DFT results

gaseous CH3C(CH)OH was studied in ωB97M-V//ωB97X-D3(BJ) (remark: not checked against measurements), where its adiabatic ionization energy (the cation is rearranged) equals 6.98 eV.
Within r2SCAN-D4//ωB97X-D3(BJ), gaseous CoOI (name: iodooxocobalt) (remark: not checked against measurements) is found to have an adiabatic ionization energy (the cation is rearranged) of 9.82 eV and an adiabatic electron affinity of 2.66 eV.
Within r2SCAN-D4//ωB97X-D3(BJ), gaseous S2F10 (name: disulfur decafluoride) is found to have an adiabatic ionization energy of 10.89 eV.
Within ωB97M-V//ωB97X-D3(BJ), gaseous Mo(NtBu)(NMe2) (name: (tert-butylimido)(dimethylamido)molybdenum) (remark: not checked against measurements; a ground state's spin is unsure) is found to have an adiabatic ionization energy of 6.30 eV.
gaseous CHClBr2 (name: dibromochloromethane) was studied in r2SCAN-D4//ωB97X-D3(BJ) (remark: not checked against measurements), where its adiabatic ionization energy (the cation is rearranged) equals 9.92 eV, its adiabatic electron affinity (the anion is in loosely held pieces) equals 1.49 eV and its anion vertical detachment energy (the anion is in loosely held pieces) equals 3.47 eV.
gaseous GeCl2(NEt2) (name: dichloro(diethylamido)germanium) was studied in PBE0-D3(BJ)//ωB97X-D3(BJ) (remark: not checked against measurements; the ion is at best metastable), where its adiabatic ionization energy equals 7.25 eV.
gaseous SiCl2(NSi2H6) (name: dichloro(disilylamido)silicon) was studied in ωB97M-V//ωB97X-D3(BJ) (remark: not checked against measurements), where its adiabatic ionization energy equals 6.78 eV.
Within ωB97M-V//ωB97X-D3(BJ), gaseous NbCl4(CO) (name: carbonyltetrachloroniobium) (remark: not checked against measurements) is found to have an adiabatic ionization energy of 7.92 eV.
Within PBE0-D3(BJ)//ωB97X-D3(BJ), gaseous CoH2F (name: fluorodihydridocobalt) (remark: not checked against measurements; a ground state's spin is unsure; a species has a lower, rearranged form) is found to have an adiabatic ionization energy (the cation is rearranged) of 6.88 eV and a vertical electron affinity of 1.34 eV.
Within PBE0-D3(BJ)//ωB97X-D3(BJ), gaseous AsF3 (name: arsenic trifluoride) (remark: not checked against measurements) is found to have an adiabatic ionization energy of 12.21 eV, an adiabatic electron affinity of 0.71 eV and an anion vertical detachment energy of 2.93 eV.
gaseous GaH (name: gallium monohydride) was studied in CCSD(T)//ωB97X-D3(BJ) (remark: not checked against measurements), where its adiabatic ionization energy equals 8.50 eV and its vertical electron affinity equals 0.10 eV.
gaseous InPhCl (name: chloro(phenyl)indium) was studied in ωB97M-V//ωB97X-D3(BJ) (remark: not checked against measurements), where its adiabatic ionization energy equals 6.78 eV.
Within ωB97M-V//ωB97X-D3(BJ), gaseous BiH (name: bismuth monohydride) is found to have an adiabatic ionization energy of 8.01 eV.
gaseous InMe2(CO) (name: carbonyldimethylindium) was studied in ωB97M-V//ωB97X-D3(BJ) (remark: not checked against measurements), where its adiabatic ionization energy equals 5.58 eV.
Within ωB97M-V//ωB97X-D3(BJ), gaseous W(SiMe3)F4 (name: tetrafluoro(trimethylsilyl)tungsten) (remark: not checked against measurements; a ground state's spin is unsure) is found to have an adiabatic ionization energy of 7.71 eV.
gaseous tBuBr (name: tert-butyl bromide) was studied in PBE0-D3(BJ)//ωB97X-D3(BJ) (remark: not checked against measurements), where its adiabatic ionization energy (the cation is in loosely held pieces) equals 9.43 eV, its adiabatic electron affinity (the anion is in loosely held pieces) equals 0.70 eV and its anion vertical detachment energy (the anion is in loosely held pieces) equals 2.91 eV.
Within ωB97M-V//ωB97X-D3(BJ), gaseous BMe2(NHtBu) (name: (tert-butylamino)dimethylborane) (remark: not checked against measurements) is found to have an adiabatic ionization energy of 8.59 eV.
Within B2GP-PLYP-D3(BJ)//ωB97X-D3(BJ), gaseous Ir(CO)2(NO) (name: dicarbonyl(nitrosyl)iridium) (remark: not checked against measurements) is found to have an adiabatic ionization energy of 8.89 eV.
gaseous AsEt2 (name: diethylarsenic) was studied in CCSD(T)//ωB97X-D3(BJ), where its adiabatic ionization energy equals 7.47 eV.
gaseous Zn(dmae) (name: (2-dimethylaminoethoxo)zinc) was studied in r2SCAN-D4//ωB97X-D3(BJ) (remark: not checked against measurements; the ion is at best metastable), where its adiabatic ionization energy equals 6.69 eV.
Within r2SCAN-D4//ωB97X-D3(BJ), gaseous CHBrI2 (name: bromodiiodomethane) (remark: not checked against measurements) is found to have an adiabatic ionization energy (the cation is rearranged) of 8.94 eV, a vertical electron affinity of 0.97 eV, an adiabatic electron affinity of 1.76 eV and an anion vertical detachment energy of 2.54 eV.
Within B2GP-PLYP-D3(BJ)//ωB97X-D3(BJ), gaseous Ge(SiMe3)Cl3 (name: trichloro(trimethylsilyl)germane) (remark: not checked against measurements) is found to have an adiabatic ionization energy of 9.11 eV, an adiabatic electron affinity of 1.13 eV and an anion vertical detachment energy of 2.99 eV.
Within ωB97M-V//ωB97X-D3(BJ), gaseous CHF2CF (remark: not checked against measurements) is found to have an adiabatic ionization energy of 10.01 eV.
Within ωB97M-V//ωB97X-D3(BJ), gaseous CH3CH2CC (remark: not checked against measurements) is found to have an adiabatic ionization energy (the cation is rearranged) of 7.51 eV.